| compound | space group | system | theory | remark | surface formation energy [J m-2] |
|---|---|---|---|---|---|
| spinel MnO4Rh2 | - | (111) face | r2SCAN+U | may be polar | 1.64 |
| H16N4NbO15W4 | P-4, #81 | (101) face | r2SCAN | perhaps lowered by a distortion | 0.67 |
| Re2Ta2V | I4mm, #107 | (103) face | r2SCAN | - | 3.55 |
| CH3BO2N2 | P21, #4 | (001) face | r2SCAN+rVV10 | - | 0.20 |
| Hf3S5Te | P31m, #157 | (2-1-13) face | r2SCAN+rVV10 | - | 0.51 |
| Mo3N4Ta3 | Cm, #8 | (100) face | r2SCAN | - | 1.40 |
| AuLiSc | Cmcm, #63 | (110) face, same orientation, cut at a different position | r2SCAN+rVV10 | - | 1.28 |
| CaIrRh | Cmcm, #63 | (010) face | r2SCAN | - | 1.55 |